Computed values

Formula  System  Method  Remark  log10(θ) at adsorption-desorption equilibrium for the intact molecule, 250 °C, reactions ignored
methylated amorphous SiO2 (a model of SiOCH), with 2.8 Si-CH3 and 1.4 OH per nm²  (diethylamino)trimethylsilane adsorbed, 1.45 nm² cell, gas at 10 Pa  transition-state theory on optB88-vdW//r2SCAN+rVV10  not checked against measurements; one patch of a glass that a learned potential made; the slab may have a lower form  -5.4